{"compound": "V_O + S near the interface of m-HfO2(001) on amorphous SiO2", "system": "0.2 Å from interface 1 in m-HfO2", "method": "hybrid DFT (HSE06)", "remark": "one site in one model; a metastable level; the defect moves or rebonds away from this site; includes a wider rearrangement of the stack; this method missed its lab check", "(+2/+1) charge transition level above the VBM of monoclinic HfO2 [eV]": 2.98, "(+1/0) charge transition level above the VBM of monoclinic HfO2 [eV]": 1.92}